Computed values

reaction Mo(N(CH3)2)4(NH)* + H* → Mo(N(CH3)2)3(NH)* + HN(CH3)2* on Mo/N-terminated β-Mo2N(001) by optB88-vdW//rev-vdW-DF2 (remark: the same calculation in rev-vdW-DF2 missed its lab check) -> activation energy Ea (reference: reactants adsorbed separately) 1.28 eV